First-principles data

[HSE12] UCrC2 [Pnma], Si substituting for C (6-fold site), 1 in 16: N(E) within ~0.4 eV of E_F = 0.364 states/eV per atom